Crystal, Space group, System, Functional, Remark, Result
BiSbSe₂Te, R3m, "free-standing 2D crystal, 2L", r2SCAN+D3(BJ), doubtful, ionization potential (IP) 4.72 eV
CdPt₂Sr₂, Immm, "(1 0 0) slab, 6.8-Å-thick slab", GGA-PBE, -, E_vac − EF 3.16 eV
ZnBeSTe, Cm, -, GGA-PBEsol, -, transverse sound velocity vt of the polycrystalline aggregate 2.788 km/s; Debye temperature from elastic constants 338.5 K
PdPTe, Cm, -, MACE-MPA-0 (machine-learned potential), doubtful: it relaxed to a cell whose proportions differ from the given one's by over 8%, mean atomic volume 20.0 Å3/atom
Y2ScGaAlN5, Cm, -, GGA-PBE, -, orientationally averaged effective hole mass (harmonic average) 0.509 m_0
Ti₂ZrHfN₄, I4/mmm, -, SevenNet-l3i5 (machine-learned potential), without LO-TO splitting, maximum zone-center phonon frequency (no LO-TO splitting) 598 cm⁻¹
Bi₂Y₂Se₃Te₃, Cm, "free-standing 2D crystal, 1 monolayer", PBE0@PBE, -, computed band gap 2.72 eV
Sn₈AuPd, C222, "(0 1 0) slab, 11.8-Å-thick slab", GGA-PBE, -, surface energy 0.32 J/m2
GaAl2AsSb2, P3m1, -, LAK, -, orientationally averaged effective hole mass (harmonic average) 0.157 m_0
Hf2MnCo, P4/mmm, "(110) surface, 6.6 Å film", LDA (VWN), doubtful, computed band gap 0.00 eV
ZrHf₃O₈, Amm2, "neutral oxygen vacancy (site 5 of 6), calculated in a cell of 24 atoms", GGA-PBE, -, largest atomic shift in the host crystal 0.087 Å
tetragonal SnBaF₄, -, "free-standing 2D crystal, 2L", PBE+D3(BJ), -, cleavage energy 0.27 J/m2